DFT results

BaW2TeO9 (P21), Nb on W's site, site 2a at 0.28 0.52 0.26; r2SCAN with HSE06 band edges; charge-state transition level (−1/0) referenced to the VBM: 1.20 eV; charge-state transition level (−1/0) under the CBM: 3.41 eV